Calculated properties

- IGZO (space group No. 160), point defect Ir(In), ordered supercell, charge state 0, 1E+20 defects/cc, isotropic average: r2SCAN + T-matrix and Boltzmann transport (remark: this method missed its lab check; the real, disordered material conducts heat much less well) lattice thermal conductivity at 300 K (with only the defect's mass change) 21.8 W/(m K), lattice thermal conductivity at 300 K (with only the defect's force-constant change) 22.9 W/(m K)
- zinc-blende indium monoarsenide, point defect Mg(i), [defect] = 1×10²⁰ cm⁻³, q = +2, ignoring scattering from mobile carriers: HSE06 (partly with r2SCAN force constants) + T-matrix and Boltzmann transport (remark: the same calculation in r2SCAN missed its lab check on dopants that give free carriers; the defect's scattering is probably a little low) lattice thermal conductivity at 300 K (with only the defect's force-constant change, as if it had no mass) 19.2 W/(m K)
- 4H-SiC (space group P63mc), La on Si's site, 4H polytype, quasi-cubic (k) Si site, neutral, 1 unpaired electron, averaged over directions: PBEsol (partly with r2SCAN force constants) + T-matrix and Boltzmann transport (remark: the same calculation in r2SCAN missed its lab check; leaves out scattering by the defect's spin or reorientation; from a small supercell, whose images affect the defect strongly; the force constants are rough; sensitive to a small gap between the defect's levels) lattice thermal conductivity at 300 K (1e17 defects/cm³) 419 W/(m K), lattice thermal conductivity at 300 K (1e18 defects/cm³) 388 W/(m K), lattice thermal conductivity at 300 K (1e19 defects/cm³) 280 W/(m K), lattice thermal conductivity at 300 K (1e20 defects/cm³) 113 W/(m K)
- zinc-blende boron monophosphide (space group No. 216), point defect Ta(i), [defect] = 1×10²⁰ cm⁻³, q = +1, ignoring scattering from mobile carriers: HSE06 (partly with r2SCAN force constants) + T-matrix and Boltzmann transport (remark: the same calculation in r2SCAN missed its lab check on dopants that give free carriers; from a small supercell, whose images affect the defect strongly) lattice thermal conductivity at 300 K (with only the defect's force-constant change, as if it had no mass) 121 W/(m K)
- zinc-blende aluminum monophosphide, point defect Ni(i), neutral defects at 1e20 cm⁻³: PBEsol (partly with r2SCAN force constants) + T-matrix and Boltzmann transport (remark: the same calculation in r2SCAN missed its lab check) lattice thermal conductivity at 300 K (free paths limited by boundaries to 20 nm) 10.0 W/(m K), lattice thermal conductivity at 300 K (free paths limited by boundaries to 100 nm) 19.9 W/(m K), lattice thermal conductivity at 300 K (free paths limited by boundaries to 1000 nm) 31.7 W/(m K)
- m-hafnium(IV) oxide, point defect Se(O), neutral defect at a three-coordinate O site, Se displaced from the site on relaxation, 1×10²⁰ defects per cm³, isotropic average: HSE06 (partly with r2SCAN force constants) + T-matrix and Boltzmann transport (remark: the same calculation in r2SCAN missed its lab check; the host's anharmonic force constants fit less well than usual) lattice thermal conductivity at 300 K (free paths limited by boundaries to 20 nm) 4.52 W/(m K), lattice thermal conductivity at 300 K (free paths limited by boundaries to 100 nm) 6.65 W/(m K), lattice thermal conductivity at 300 K (free paths limited by boundaries to 1000 nm) 9.16 W/(m K)
- alpha-aluminum(III) oxide (space group No. 167), point defect Fe(i), 1 × 10^20 defects per cm^3, each with charge +1 and 3 unpaired electrons, no phonon scattering by free carriers: PBEsol (partly with r2SCAN force constants) + T-matrix and Boltzmann transport (remark: the same calculation in r2SCAN missed its lab check on dopants that give free carriers; the defect's scattering is probably a little low; leaves out scattering by the defect's spin or reorientation; sensitive to a small gap between the defect's levels) lattice thermal conductivity at 300 K (perpendicular to c) 25.9 W/(m K), lattice thermal conductivity at 300 K (along c) 26.7 W/(m K)
- diamond cubic Si (space group Fd-3m), Sr on Si's site, charge +1, 1 unpaired electron, Sr relaxed off the site, no free-carrier scattering: HSE06 (partly with r2SCAN force constants) + T-matrix and Boltzmann transport (remark: the same calculation in r2SCAN missed its lab check on dopants that give free carriers; leaves out scattering by the defect's spin or reorientation; rough, as its spin state depends on the k-points; rough, as an atom is too loosely held to be harmonic) lattice thermal conductivity at 300 K (1e17 defects/cm³) 172 W/(m K), lattice thermal conductivity at 300 K (1e18 defects/cm³) 160 W/(m K), lattice thermal conductivity at 300 K (1e19 defects/cm³) 115 W/(m K), lattice thermal conductivity at 300 K (1e20 defects/cm³) 46.7 W/(m K)
- 2H-aluminium nitride, point defect Cr(Al), neutral charge state, spin moment 3 μB, defect density 1×10²⁰ cm⁻³, orientationally averaged: r2SCAN + T-matrix and Boltzmann transport (remark: this method missed its lab check; leaves out scattering by the defect's spin or reorientation) lattice thermal conductivity at 300 K (with only the defect's mass change) 242 W/(m K), lattice thermal conductivity at 300 K (with only the defect's force-constant change) 173 W/(m K)
- zincite (zinc monoxide), point defect Fe(i), charge state +3, 5 unpaired electrons, free-carrier scattering neglected, defect concentration 1 × 10²⁰ cm⁻³, directionally averaged: PBEsol (partly with r2SCAN force constants) + T-matrix and Boltzmann transport (remark: the same calculation in r2SCAN missed its lab check on dopants that give free carriers; the defect's scattering is probably a little low; leaves out scattering by the defect's spin or reorientation) lattice thermal conductivity at 300 K (free paths limited by boundaries to 20 nm) 6.82 W/(m K), lattice thermal conductivity at 300 K (free paths limited by boundaries to 100 nm) 10.6 W/(m K), lattice thermal conductivity at 300 K (free paths limited by boundaries to 1000 nm) 15.1 W/(m K)
- zinc-blende ZnSe (space group F-43m), Ge on Zn's site, neutral, 1e20 defects/cm³: r2SCAN + T-matrix and Boltzmann transport (remark: this method missed its lab check) lattice thermal conductivity at 300 K (with only the defect's mass change) 18.1 W/(m K), lattice thermal conductivity at 300 K (with only the defect's force-constant change) 10.2 W/(m K)
- cubic zinc telluride, point defect Ge(Te), [defect] = 1×10²⁰ cm⁻³, q = -2, ignoring scattering from mobile carriers: PBEsol (partly with r2SCAN force constants) + T-matrix and Boltzmann transport (remark: the same calculation in r2SCAN missed its lab check on dopants that give free carriers; the defect's scattering is probably a little low; the change in the bonds probably reaches beyond the atoms calculated) lattice thermal conductivity at 300 K (free paths limited by boundaries to 20 nm) 2.49 W/(m K), lattice thermal conductivity at 300 K (free paths limited by boundaries to 100 nm) 5.14 W/(m K), lattice thermal conductivity at 300 K (free paths limited by boundaries to 1000 nm) 10.8 W/(m K)
- zinc-blende Ge0.5Si0.5 (space group No. 216), point defect Pt(i), ordered structure, neutral charge state, defect concentration 1×10²⁰ cm⁻³: PBEsol (partly with r2SCAN force constants) + T-matrix and Boltzmann transport (remark: the same calculation in r2SCAN missed its lab check; may not be converged in the phonon mesh; from a small supercell, whose images affect the defect strongly; the real, disordered material conducts heat much less well; rough, as an atom is too loosely held to be harmonic) lattice thermal conductivity at 300 K (free paths limited by boundaries to 20 nm) 6.14 W/(m K), lattice thermal conductivity at 300 K (free paths limited by boundaries to 100 nm) 10.5 W/(m K), lattice thermal conductivity at 300 K (free paths limited by boundaries to 1000 nm) 15.3 W/(m K)
- diamond (carbon), point defect Sr(C), charge state +1, 3 unpaired electrons, free-carrier scattering neglected: r2SCAN + T-matrix and Boltzmann transport (remark: this method missed its lab check on dopants that give free carriers; leaves out scattering by the defect's spin or reorientation) lattice thermal conductivity at 300 K (1e17 defects/cm³) 2310 W/(m K), lattice thermal conductivity at 300 K (1e18 defects/cm³) 2110 W/(m K), lattice thermal conductivity at 300 K (1e19 defects/cm³) 1330 W/(m K), lattice thermal conductivity at 300 K (1e20 defects/cm³) 386 W/(m K)
- rutile GeO2 (space group P42/mnm), C on O's site, charge -1, 1 unpaired electron, no free-carrier scattering, 1e20 defects/cm³: HSE06 (partly with r2SCAN force constants) + T-matrix and Boltzmann transport (remark: the same calculation in r2SCAN missed its lab check on dopants that give free carriers; the defect's scattering is probably a little low; leaves out scattering by the defect's spin or reorientation) lattice thermal conductivity at 300 K (perpendicular to c) 40.1 W/(m K), lattice thermal conductivity at 300 K (along c) 64.5 W/(m K)
- beta-trisilicon tetranitride, point defect Pt(i), neutral defects, 1 × 10²⁰ cm⁻³, directionally averaged: HSE06 (partly with r2SCAN force constants) + T-matrix and Boltzmann transport (remark: the same calculation in r2SCAN missed its lab check; may not be converged in the phonon mesh; the change in the bonds probably reaches beyond the atoms calculated; this method makes the pure crystal's conductivity far too high) lattice thermal conductivity at 300 K (with only the defect's force-constant change, as if it had no mass) 137 W/(m K)
- zinc-blende indium monophosphide (space group No. 216), point defect K(In), charge state -2, off-center K, free-carrier scattering neglected, defect concentration 1×10²⁰ cm⁻³: r2SCAN + T-matrix and Boltzmann transport (remark: this method missed its lab check on dopants that give free carriers; the defect's scattering is probably a little low) lattice thermal conductivity at 300 K (free paths limited by boundaries to 20 nm) 3.19 W/(m K), lattice thermal conductivity at 300 K (free paths limited by boundaries to 100 nm) 5.73 W/(m K), lattice thermal conductivity at 300 K (free paths limited by boundaries to 1000 nm) 9.06 W/(m K)
- α-gallium sesquioxide, point defect Mn(Ga), defects with charge +1 and 3 unpaired electrons, no phonon scattering by free carriers, mean over crystal directions: r2SCAN + T-matrix and Boltzmann transport (remark: this method missed its lab check on dopants that give free carriers; the defect's scattering is probably a little low; leaves out scattering by the defect's spin or reorientation) lattice thermal conductivity at 300 K (1e17 defects/cm³) 16.3 W/(m K), lattice thermal conductivity at 300 K (1e18 defects/cm³) 16.3 W/(m K), lattice thermal conductivity at 300 K (1e19 defects/cm³) 16.3 W/(m K), lattice thermal conductivity at 300 K (1e20 defects/cm³) 15.8 W/(m K), lattice thermal conductivity at 300 K (1e21 defects/cm³) 12.7 W/(m K)
- cubic diindium trioxide, point defect Pb(In), +1 charge state on the C2 indium site, excluding phonon scattering by free carriers: HSE06 (partly with r2SCAN force constants) + T-matrix and Boltzmann transport (remark: the same calculation in r2SCAN missed its lab check on dopants that give free carriers; the defect's scattering is probably a little low) lattice thermal conductivity at 300 K (1e17 defects/cm³) 12.8 W/(m K), lattice thermal conductivity at 300 K (1e18 defects/cm³) 12.7 W/(m K), lattice thermal conductivity at 300 K (1e19 defects/cm³) 12.6 W/(m K), lattice thermal conductivity at 300 K (1e20 defects/cm³) 11.8 W/(m K), lattice thermal conductivity at 300 K (1e21 defects/cm³) 8.74 W/(m K)
- m-zirconium(IV) oxide, point defect As(O), mean over crystal directions, 1×10²⁰ cm⁻³ defects of net charge +5, arsenic displaced on relaxation to a quasi-interstitial position by the empty threefold oxygen site, scattering by free electrons and holes omitted: HSE06 (partly with r2SCAN force constants) + T-matrix and Boltzmann transport (remark: the same calculation in r2SCAN missed its lab check on dopants that give free carriers; the host's anharmonic force constants fit less well than usual) lattice thermal conductivity at 300 K (with only the defect's mass change) 9.88 W/(m K)